DFT results

| formula | system | theory | remark | result |
|---|---|---|---|---|
| bare Ru(0001) | tricarbonyl(trimethylenemethane)ruthenium adsorbed on a full inhibitor layer of C6H6 (bound by C6H6 → C6H6*; 2.5 per nm²), 1.57 nm² cell, gas at 10 Pa | transition-state theory on rev-vdW-DF2//r2SCAN+rVV10 | not checked against measurements; with estimated vibrations | log₁₀ of the equilibrium fractional surface coverage of the undissociated molecule at 250 °C, reactions excluded -10.3 |
| model SiOCH: methylated a-SiO2, 2.8 Si-CH3 nm⁻², 1.4 OH nm⁻² | 1,3-diisopropylimidazol-2-ylidene adsorbed, 1.45 nm² cell, gas at 10 Pa | transition-state theory on optB88-vdW//r2SCAN+rVV10 | not checked against measurements; one patch of a glass that a learned potential made; the slab may have a lower form | log₁₀ of the equilibrium fractional surface coverage of the undissociated molecule at 250 °C, reactions excluded -4.8 |
| bare TiN(100) | bis(ethylcyclopentadienyl)ruthenium adsorbed on a full inhibitor layer of bis(dimethylamino)dimethylsilane (bound by SiMe2(NMe2)2 → SiC4H12N* + C2H6N*; 1.1 per nm²), 1.78 nm² cell, gas at 10 Pa | transition-state theory on r2SCAN+rVV10 | not checked against measurements; with estimated vibrations | log₁₀ of the equilibrium fractional surface coverage of the undissociated molecule at 250 °C, reactions excluded -7.7 |
| amorphous Al2O3 with 7.2 OH per nm² | MoOF4 adsorbed on a full inhibitor layer of (dimethylamino)trimethylsilane (bound by SiMe3(NMe2) + H* → SiC3H9* + C2H7N; 2.7 per nm²), 1.11 nm² cell, gas at 10 Pa | transition-state theory on rev-vdW-DF2//r2SCAN+rVV10 | not checked against measurements; one patch of a glass that a learned potential made; the slab has a lower form; with estimated vibrations | log₁₀ of the equilibrium fractional surface coverage of the undissociated molecule at 400 °C, reactions excluded -10.0 |
| bare W(110) surface | MoF6 adsorbed on a full inhibitor layer of bis(dimethylamino)dimethylsilane (bound by SiMe2(NMe2)2 → SiC4H12N* + C2H6N*; 1.3 per nm²), less one molecule per cell,, 1.48 nm² cell, gas at 10 Pa | transition-state theory on r2SCAN+rVV10 | not checked against measurements; with estimated vibrations | log₁₀ of the equilibrium fractional surface coverage of the undissociated molecule at 400 °C, reactions excluded 0.0 |
| amorphous Si3N4 surface with 4.3 NH2 nm⁻² and 4.3 NH nm⁻² | MoF6 adsorbed on a full inhibitor layer of acetic acid (bound by AcOH + NH2* → C2H3O2* + NH3; 4.3 per nm²), less one molecule per cell,, 1.16 nm² cell, gas at 10 Pa | transition-state theory on r2SCAN+rVV10 | not checked against measurements; one patch of a glass that a learned potential made; the slab has a lower form; with estimated vibrations | log₁₀ of the equilibrium fractional surface coverage of the undissociated molecule at 400 °C, reactions excluded -6.5 |